When S on O's site next to interstitial F in α-quartz SiO2 in P3221 (charge +1, C1 symmetry, atom: the defect's F, with 1 S, 7 O and 4 Si as neighbours) is calculated with HSE06 at r²SCAN's lattice, the highest local vibrational mode (LVM) frequency with only this atom allowed to move is 687 cm^-1.
We ran r2SCAN on an O atom (bonded to 2 In and 1 Ga; 3.21 Å from the defect) at an O vacancy holding one H (charge -1; as H on metal; the missing O was bonded to 2 In and 1 Ga; nearest metals In at 1.8 Å, In at 1.8 Å, Ga at 2.1 Å, In at 3.1 Å and Ga at 3.2 Å) in a-In–Ga–Zn–O with cation ratio In:Ga:Zn = 4:2:3 (remark: not checked against measurements; a learned potential made the glass; it may ionize in a larger cell; metals trap two of the electrons, and in HSE06 such forms are almost never as stable as charge +1; without the cell's charged background, about 0.2 eV higher per unit of positive charge; with the core hole its sign may differ) and found that its initial-state chemical shift of the O 1s binding energy from its mean in the defect-free film is 0.22 eV and its initial-state O 1s core-level shift (CLS) from the same atom's binding energy in the pristine structure is -0.08 eV.
We ran HSE06 on Ga(Si)-Mn(i) in c-Si (charge 0, spin 2, about Cs symmetry, nucleus: Si with 4 Si at 2.33 to 2.42 Å and 1 Mn at 2.49 Å, 2.49 Å from the atom with the most spin, mean of 2 alike) (remark: the isotropic part lacks core polarization) and found that its smallest-magnitude principal value of the ²⁹Si hyperfine tensor is 5.61 MHz, its middle principal silicon-29 HFC value by magnitude is 5.76 MHz and its largest-magnitude principal component of A(²⁹Si) is 8.77 MHz.
When Al(C2H5)3 adsorbed on Al-terminated RuAl(100) precovered with 7.4 CO per nm² (1.07 nm² cell) is calculated with optB88-vdW//rev-vdW-DF2 (remark: the same calculation in rev-vdW-DF2 missed its lab check on clean surfaces; the layer rearranges into a lower form than its reference; it binds differently on the clean surface), the change in adsorption energy relative to the clean surface (positive = weaker binding) is 0.32 eV.
When the reaction Al(CH3)3* → Al(CH3)2* + CH3* on Al-terminated Al3Ta(110) precovered with 3.6 N(CH3)2 per nm² (1.4 nm² cell) is calculated with RPBE//rev-vdW-DF2 (remark: the saddle has no imaginary mode on a rigid slab; the layer rearranges into a higher form than its reference, and a lower one may exist; the barrier may be too low, as DFT didn't follow the whole path; the saddle is mainly another motion than the bond's breaking), the E_TS − E(gas-phase reactant) is 1.81 eV.
We ran r²SCAN+rVV10 on the reaction C(CH3)3* → H* + CH2C(CH3)2(g) (β-hydride elimination; the group's β H atom goes to the Ge atom that bore the alkyl) at the two atoms of one dimer (Ge-C(CH3)3 and Ge-H) on otherwise hydrogen-covered germanium (001)-(2×1) surface (in-plane supercell area 2.56 nm²) and found that its r(H-Ge), bond formed, in the product geometry is 1.54 angstrom.
We ran PBE0-D3(BJ)/SMD//B3LYP-D4 on the aqueous reaction Si(NH2)2(OH)-NHSiH3 + HF2⁻ (Si–N scission, SiN_x cluster model) (4 additional explicit water molecules, 1 M etchant, associative mechanism) (remark: this method missed its lab check; in ωB97M-V/SMD it lies below a neighboring minimum, so is no barrier from that side) and found that its free energy of the H-transfer transition state TS3 relative to the isolated reactants at 25 °C is 23.4 kJ/mol and its Gibbs free energy of the fourth transition state (Si-N bond cleavage) relative to the separated reactants at 25 °C is 10.1 kJ/mol.
When a-SnO2 with interstitial H (S3 (156-atom structural model)) is calculated with HISS (remark: a learned potential made the glass; the activation energy is too high, to judge by measurements on In-Ga-Zn oxides), the effective long-range hopping barrier with the deepest site as energy zero, charge +1 is 1.34 eV.
When a Mn(Al) center in zinc-blende AlAs in F-43m (lowest formation energy configuration for each q) is calculated with DD-r²SCAN (remark: not checked against measurements), the Ω_rel at q = 0 is 3.7 Å^3, the slope of the defect formation energy versus biaxial strain in the (001) plane (tensile positive) for charge state 0 is -19 meV/%, the rate of change of the formation energy with uniaxial-stress tensile strain along [110], q = 0, lowest value over orientations is -31 meV/% and the highest slope of formation energy vs. tensile strain among defect orientations, uniaxial stress along [110], charge 0 is 13 meV/%.
When Sr(Hf)-Ti(Hf) in HfZrO4 (hafnium zirconium oxide) in Pc (polar orthorhombic phase, Hf and Zr in alternate (001) planes, charge -1, spin 1/2, about C1 symmetry, nucleus: Zr with 7 O at 2.02 to 2.40 Å, 2.1 Å from the atom with the most spin) is calculated with HSE06 (remark: this charge is never the stable one; the isotropic part lacks core polarization), the Zr-91 spin-dipolar hyperfine constant A_dip (A∥ = A_iso + 2A_dip) is 0.87 MHz.
We ran RPBE on orthorhombic ZrO2 (zirconium oxide) in Pca21 (polar orthorhombic phase (b < c < a), resolved shear on (001) in [100], other stresses zero) (remark: the same calculation in r2SCAN missed its lab check; the functionals may not fail in the same way) and found that its ideal shear strength (ISS) taken as the first peak in true stress is 1.21 GPa.
When an intermediate in the gas-phase exchange of ligands between Ti(CH3)2Cl2 and Al(CH3)3 to give Ti(CH3)3Cl and Al(CH3)2Cl (spin multiplicity 1, containing both the breaking and the forming bonds) is calculated with ωB97M-V//ωB97X-D3(BJ) (remark: not checked against measurements), the ΔH(298 K) relative to separated reactants is -30.7 kJ/mol.
We ran r2SCAN on mode I cleavage on (210) in cubic CoSi2 (cobalt silicide) in Fm-3m (fluorite phase, cleavage between atomic layers spaced by 0.59 Å, one face ending in cobalt and the other in silicon) (remark: r2SCAN probably overstates the clean faces' magnetism) and found that its cohesive stress at a rigid separation of 1.05 Å is 23.7 GPa, its cohesive stress at a rigid separation of 1.4 Å is 17.0 GPa, its cohesive stress at a rigid separation of 1.9 Å is 9.41 GPa, its cohesive stress at a rigid separation of 2.6 Å is 4.09 GPa and its cohesive stress at a rigid separation of 3.6 Å is 1.21 GPa.
When TS1 for Sn-O cleavage of SnF3-OSn(OH)3 (SnO2 cluster model) by aqueous F⁻ (3 further explicit waters, etchant at 1 mol/L, a path on which the metal first binds the new group; at this point: Sn-F forms and H transfer) is calculated with B3LYP-D4/C-PCM, the Sn–O_LG distance (LG: leaving group) is 2.035 angstrom, the magnitude of the imaginary vibrational frequency is 65 cm^-1, the forming Sn–F bond distance is 3.108 angstrom and the entering group–reaction centre–leaving group angle is 75 °.
When the band of the symmetric C-H stretch of CH3 bonded to C (2 modes per cell) at the reacting site after the step Ru(dmbd)(CO)3 → Ru(dmbd)(CO)2* + CO* (dmbd = 2,3-dimethylbutadiene) on bare (110)-oriented Mo (1.1 nm² per periodic cell) is calculated with rev-vdW-DF2 (remark: not checked against measurements; the product may have lower forms), the I_IR per cell (E ⊥ surface) is 11 km/mol.
We ran RPBE ΔSCF on r²SCAN+rVV10 geometries on a surface Ta atom (bonded to H and 3 N; level with the adsorbate-free surface's top heavy atom) beside reacted MeOH (split into CH3O (on Ta) and H (on Ta)) on bare θ-TaN(0001), ending in Ta (adsorbed at a surface density of 1.12 × 10¹⁴ per cm²) (remark: its lab check passed, but had no case like this; the surface is metastable, as it has a lower form; its calibration, in a metal, may not carry over; other products may be lower) and found that its Ta 4f7/2 binding energy (referenced to the Fermi level, calibrated to one measured line) is 22.53 eV.